Task: estimate the EAM (force field) result for Mg5Ta4 (space group I4/mmm) (remark: doubtful: it relaxed to a cell whose proportions differ from the given one's by over 8%).
Answer: elastic constant C11 91.44 GPa, elastic constant C12 96.90 GPa, elastic constant C13 77.72 GPa, elastic constant C33 120.4 GPa, elastic constant C44 57.01 GPa and highest zone-centre vibration of the computed cell 306.6 cm⁻¹

Q: What does r²SCAN give for In4Au3CuAgPd3 (space group P3m1) (remark: doubtful: the cell and its end members may not have kept one structure)?
A: The energy of mixing from Pd3AgCu4In4 and Pd3AgAu4In4 in the P3m1 structure is -4.853 meV/atom.

Q: What does r²SCAN give for Be2Mg4Te3Se2S (space group Cm)?
A: The hole mass (harmonic mean over directions) is 0.502 m_e and the energy of mixing from BeMg2Te2Se and BeMg2SeS2 in the Cm structure is -4.485 meV/atom.

Q: What does HSE06 give for the (110) surface of Hf5In3 (space group P4/mmm) (8.7 Å film)?
A: The computed band gap is 0.00 eV.

Task: estimate the r2SCAN+SOC result for the (100) surface plane of AgAu (space group Pmma) (11.9-Å-thick slab).
Answer: density of states within about 0.2 eV of the Fermi level 0.289 states/eV per atom

Task: estimate the MACE-MPA-0 (machine-learned potential) result for a neutral Al vacancy in Sc2GaAlN4 (space group I-4) (32-atom cell, from the pure elements).
Answer: formation energy 7.77 eV

Q: What does LAK give for Hf substituting for Ti (site 1 of 3) in Ti5Ga2N3 (space group R-3m) (20% Hf)?
A: The density of states within about 0.4 eV of the Fermi level is 0.422 states/eV per atom.

Q: What does SG4 give for ordered MoTe1.25S0.75 (space group Cm)?
A: The hole mass (harmonic mean over directions) is 1.781 m_e.